DFT results

[HSE06] ordered ZnS0.75Te0.25 [#160], -1.5% [0001] uniaxial strain: mean lateral strain ε_lat = 0.366 %
[HSE06] Sr2Fe2OS2Cl2 [#139], -1% [001] uniaxial strain: total magnetic moment per atom = 0.9 μB per atom
[LDA] NiAs-type titanium(II) sulfide, applied [11-20]–[1-100] shear of +1.5%: calculated bandgap = 0.0 eV
[BEEF-vdW] SrPt2Cd3 [#191]: volume = 23 A^3/atom